DFT results

The complex formed by Zr replacing Al and a H interstitial defect (Zr_Al–H_i) in wurtzite aluminum nitride (charge -1, spin 1/2, about Cs symmetry, nucleus: Al with 4 N at 1.83 to 1.91 Å, 5.31 Å from the atom with the most spin) was studied in HSE (remark: the sign means little, as η is near 1), where its ²⁷Al quadrupolar coupling constant equals -3.73 MHz and its η equals 0.90.